First-principles data

Compound  Symmetry  Case  Theory  Remark  Transition level above the valence band top at +2% biaxial strain in the (001) plane (+1/-1) [eV]
polar orthorhombic hafnium(IV) oxide  Pca21  N_O-Si_Hf associate, most stable configuration of each charge state  HSE  its two charges lie on unlike sites or axes; a charge isn't stable at this strain; not checked against measurements  2.215